First-principles data

[PET-OMat-S (machine-learned potential)] hafnium titanium nitride (HfTi₂N₃) [Immm]: bulk modulus = 255 GPa
[DFT-PBE] niobium vanadium arsenide (Nb₃V₃As₂) [R32], ε = +1.6% along [112̄0], all other strain components zero: calculated band gap = 0.00 eV
[PBE+D3] calcium magnesium chloride (CaMgCl₄) [C2/m]: hole mass (harmonic mean over directions) = 1.147 m_e
[DFT (r2SCAN)] K2PbPBr [Cmmm]: calculated band gap = 0.00 eV